crystal, space group, case, functional, result
Pd6As2P, I4/mmm, -, BEEF-vdW, net moment 0.00 μB/atom
SiGe grown at 900 °C with 6% Ge and B doping of 10^18.6 cm⁻³, -, -, "HSE (25% exact exchange in Si, 33% in Ge)", acceptor level 0.0271 eV
I4Na3Tl, Pm-3m, -, HSE06, calculated band gap 2.48 eV
FeNbO6Ra2, Fm-3m, -, r2SCAN, largest atomic moment 3.96 μB; magnetisation 0.00 T; lead of parallel spins over the best other order -29 meV per magnetic atom
P2Th, P2_1/m, -, r2SCAN+rVV10, energy above competing phases 34 meV/atom; states at Fermi level 0.19 per eV per atom
LuNi4Sn, F-43m, -, r2SCAN, density 10.54 g/cm³; energy above competing phases 11 meV/atom; cohesive energy 4.70 eV/atom; states at Fermi level 0.71 per eV per atom
CaNi4Zn2, P42/mnm, -, PBE, volume 14.4 Å³/atom
Mg ZIF with Cl at position 2 and H at 4 and 5, -, -, the DFT code (rVV10), stiffness under even strain 4.56 GPa; static permittivity 2.01; density 0.857 g/cm³
"GaN: GaN with 2 Mg, 1 O and 2 H added, and 2 Ga and 1 N removed, in charge state −1, structure ff5120", -, -, PBEsol, energy from the start -1.18 eV
TlBF4, Pnma, -, r2SCAN+rVV10, net moment 0.00 μB/atom
BaPPt, P-6m2, (11-22) surface plane, r2SCAN, work function 2.99 eV
Os2Y, Fd-3m, (111) surface plane, PBE, work function 2.73 eV
AuGaPt2, P4/nmm, (103) surface plane, r2SCAN, surface energy 1.20 J/m2
Sn2SeS, P21/m, -, rev-vdW-DF2, energy of formation -0.50 eV/atom
Ge2Ru5TiV2, R-3m, -, r2SCAN, lead of parallel spins over the best other order -27 meV per magnetic atom
RhSi2Sm2, C2/m, (20-1) surface plane, r2SCAN, work function 2.63 eV